Computed values

With r²SCAN+rVV10, we obtain for Au_S point defect in suspended monolayer 1T-HfS2 (remark: depends on the cell's size; not checked against measurements) a formation energy when neutral (from fcc Au and α-S) of 3.07 eV. With hybrid DFT (HSE06), we obtain for an adatom of W on free-standing monolayer WSe2 (2H) under 2% biaxial tension (remark: the same atoms are lower as another defect; not checked against measurements) a neutral defect formation energy referenced to bcc W of 6.00 eV, an energy of formation when neutral, tungsten-rich environment of 6.00 eV and an energy of formation when neutral, selenium-rich environment of 7.91 eV. Calculations on Fe substitution at Mo paired with a neighbouring H adatom, free-standing 2D 2H-MoS2 with hybrid DFT (HSE06) (remark: a hybrid suits the metal reservoir poorly; a lower bound, as the guest's own compounds aren't counted; not checked against measurements) yield an E_f(X⁰) under Mo-rich conditions (μ_Fe from bulk bcc Fe, μ_H from gas-phase H2) of 3.85 eV and an E_f(X⁰) under S-rich conditions (μ_Fe from bulk bcc Fe, μ_H from gas-phase H2) of 0.93 eV. With hybrid DFT (HSE06), we obtain for free-standing 2H-WS2 monolayer with H at the S site (remark: not checked against measurements) a charge-neutral formation energy with respect to H2 gas and α-sulfur of 2.90 eV. Calculations on Si on Mo's site in free-standing monolayer 2H-MoSe2 with rev-vdW-DF2 (remark: not checked against measurements) yield a formation energy when neutral (from diamond-structure Si and bcc Mo) of 3.72 eV. With hybrid DFT (HSE06), we obtain for a vacancy on the S site of free-standing puckered single-layer GeS (remark: not checked against measurements) an E_f^0 referenced to α-sulfur of 1.98 eV, an energy of formation when neutral, germanium-rich environment of 1.53 eV and an energy of formation when neutral, sulfur-rich environment of 1.98 eV. With hybrid DFT (HSE06), we obtain for an adatom of H on free-standing monolayer 1T-PtS2 (remark: a hybrid suits the metal reservoir poorly; not checked against measurements) a defect formation energy in the neutral charge state, with the chemical potential set by H2 gas of 0.77 eV. With rev-vdW-DF2, we obtain for Ti substitution at Mo paired with a neighbouring H adatom, free-standing 2D 2H-MoTe2 (remark: the same atoms are lower as another defect; a lower bound, as the guest's own compounds aren't counted; not checked against measurements) a ΔEf(D⁰) for Mo-rich growth, with hcp Ti and H2 gas as the Ti and H reservoirs of 0.00 eV and a ΔEf(D⁰) for Te-rich growth, with hcp Ti and H2 gas as the Ti and H reservoirs of -0.53 eV. With hybrid DFT (HSE06), we obtain for Al_Sn point defect in suspended monolayer 1T-SnS2 (remark: a lower bound, as the guest's own compounds aren't counted; not checked against measurements) a neutral defect formation energy (Sn-rich, Al from fcc Al) of -0.27 eV and a neutral defect formation energy (S-rich, Al from fcc Al) of -1.62 eV. With hybrid DFT (HSE06), we obtain for Pt interstitial impurity inside a free-standing octahedral (1T) PtSe2 monolayer (remark: the same atoms are lower as another defect; a hybrid suits the metal reservoir poorly; not checked against measurements) a defect formation energy in the neutral charge state, with the Pt chemical potential set by fcc Pt of 2.76 eV, an energy of formation when neutral, platinum-rich environment of 2.76 eV and an energy of formation when neutral, selenium-rich environment of 4.31 eV. Calculations on Ni on Pd's site in free-standing monolayer PdSe2 (pentagonal) with hybrid DFT (HSE06) (remark: a hybrid suits the metal reservoir poorly; not checked against measurements) yield a formation energy when neutral (from fcc Ni and fcc Pd) of 0.37 eV. Calculations on free-standing pentagonal PdS2 ML with P on one S site with hybrid DFT (HSE06) (remark: a hybrid suits the metal reservoir poorly; not checked against measurements) yield a formation energy when neutral (from black P and α-S) of 0.57 eV. Calculations on an adatom of C on free-standing monolayer h-BN with r²SCAN+rVV10 (remark: not checked against measurements) yield a formation energy when neutral (from graphite) of 6.63 eV. Calculations on the Cu adatom defect in free-standing monolayer InSe with r²SCAN+rVV10 (remark: the same atoms are lower as another defect; not checked against measurements) yield a defect formation energy in the neutral charge state, with the Cu chemical potential set by fcc Cu of 2.28 eV. With hybrid DFT (HSE06), we obtain for interstitial S inside the layer in free-standing monolayer GaS (remark: not checked against measurements) an E_f^0 referenced to α-sulfur of 0.27 eV, an energy of formation when neutral, gallium-rich environment of 1.82 eV and an energy of formation when neutral, sulfur-rich environment of 0.27 eV.